Q: What does RPBE//r2SCAN+rVV10 give for the etch step (*O)3SiF + HF(g) + NH3(g) → (*O)2SiF2 + *OH + NH3(g) (HF breaking the Si-O back bond, with NH3 as the proton's relay) on α-cristobalite SiO₂(101) with 4.9 single Si-OH groups per nm² (1.63 nm² supercell) (remark: not checked against measurements; a better way to the gas may need less)?
A: The ΔE_des of the gaseous product is 0.15 eV.